| formula | space group | case | method | remark | d(Mo–B) to the closest B atom [Å] | Mo–B stretching force constant for the nearest B atom [eV/Å²] | 2nd to 3rd shortest Mo–B interatomic distance [Å] | Mo–B stretching force constant for the 2nd to 3rd nearest B atoms [eV/Å²] | d(Mo–B) for the 4th nearest B atom [Å] | Mo–B stretching force constant for the 4th nearest B atom [eV/Å²] |
|---|---|---|---|---|---|---|---|---|---|---|
| cubic boron nitride | No. 216 | Mo interstitial, charge-neutral | HSE06 | from a small supercell, whose images affect the defect strongly | 1.87 | 28.8 | 1.90 | 23.1 | 1.93 | 19.0 |